monoclinic TlHg2LiSe2S2 in C2 was studied in HSE06 (remark: doubtful: it includes the strain energy of another functional's geometry), where its E_mix (ref. LiHg2TlS4 and LiHg2TlSe4, both I-42m) equals 2.597 meV atom⁻¹.